Simulation summary

compound  system  theory  remark  result
α-cristobalite SiO2 (101) with silanol number αOH = 4.9 nm⁻² (single silanols)  S atom (in a molecule with no bond to the surface; bonded to H and C; accepting an H bond from O) of intact adsorbed HexSH, coverage 0.61 per nm²  PBEsol ΔSCF on r2SCAN+rVV10 geometries  its lab check passed, but had no case like this  S 2p3/2 XPS peak position on a binding-energy scale zeroed at the adsorbate-free surface's vacuum level and calibrated with one measured line 168.80 eV
Ru(0001), with a quarter layer of O in hcp hollows (2×2)  S atom (in F3S, which has no bond to the surface; bonded to 3 F) of reacted SF6 (split into F3S (with no bond to the surface) and 3 × F (on Ru)), coverage 0.99 per nm²  r2SCAN ΔSCF on r2SCAN+rVV10 geometries  its lab check passed, but had no case like this; other products may be lower; a charge-transfer final state, so the main line may lie higher  S 2p3/2 BE (vs. EF, one-point calibration to experiment) 168.49 eV